## monoclinic HfO2 (P21/c, #14), substitutional Sn on the Hf site, charge -1, spin 1/2, about C1 symmetry
PBEsol on HSE06 geometries results
remark: this charge is never the stable one
total spin population on the Hf atoms: 0.12 electrons
total spin population on the O atoms: 0.53 electrons
total spin population on the Sn atoms: 0.36 electrons

## diffusion of N in bulk bcc Mo
RPBE results
remark: the same calculation in r2SCAN missed its lab check
activation energy for diffusion (including any defect formation energy): 0.68 eV

## InP (F-43m) with Sn on 3.7% of the In sites (7.3×10²⁰ cm⁻³), periodic array of neutral dopants, at the undoped r2SCAN+rVV10 lattice
r²SCAN results
remark: the same calculation in HSE06 missed its lab check
[m_opt(SOC) − m_opt(no SOC)]/m_opt(no SOC) for the rigid-band pristine host with the same number of electrons: 1 %

## GaAs (F-43m), Cu on Ga's site at the Ga core of the 90° Shockley partial, Burgers vector 1/6⟨112⟩, line along ⟨110⟩, glide plane (111), core structure: glide set, with the double-period reconstruction, one defect per 16.0 Å of line
HSE06 on r2SCAN geometries results
remark: the same calculation in r2SCAN missed its lab check in Si
binding energy to the dislocation (positive = attractive) at a Fermi level 0.45 eV above the VBM: 1.52 eV
binding energy to the dislocation (positive = attractive) at a Fermi level 1.19 eV above the VBM: -0.16 eV

## gas-phase reaction HfI4 + SiCl(OSiH3)3 → HfClI3 + SiI(OSiH3)3, second reactant: a molecular model of a chloride; surface modeled: silica
ωB97M-V//ωB97X-D3(BJ) results
remark: another of the model's groups binds in the highest saddle, which may lie too low
Eckart tunneling correction factor for the highest transition state at 100 °C: 1
Eckart tunneling correction factor for the highest transition state at 200 °C: 1
Eckart tunneling correction factor for the highest transition state at 300 °C: 1
Eckart tunneling correction factor for the highest transition state at 400 °C: 1

## amorphous InGaZnO4 (cooled at 3 K/ps), Zn atom (bonded to 4 O; 2.91 Å from the defect) (the higher in coupling of 2 such) at an O vacancy holding one H (charge -1; as H on metal; the missing O was bonded to 2 In and 1 Zn; nearest metals Zn at 1.4 Å, Ga at 1.5 Å, In at 2.4 Å, Zn at 2.9 Å and Zn at 3.5 Å)
HSE06 on r2SCAN geometries results
remark: such values missed their lab check; a learned potential made the glass; metals trap two of the electrons, and in HSE06 such forms are almost never as stable as charge +1
⁶⁷Zn quadrupole coupling constant (C_Q): 27.7 MHz

## the gas-phase dissociation TiCpH⁻ → TiH + Cp⁻
ωB97M-V//ωB97X-D3(BJ) results
remark: not checked against measurements; a ground state's spin is unsure; more diffuse functions might bind the anion more
ΔE of dissociation at 0 K: 2.76 eV

## gaseous YBr, name: yttrium monobromide
r2SCAN-D4//ωB97X-D3(BJ) results
remark: not checked against measurements
vertical IE: 6.15 eV
IP_ad: 6.13 eV
vertical electron affinity (VEA): 1.00 eV
AEA: 1.11 eV
anion VDE: 1.21 eV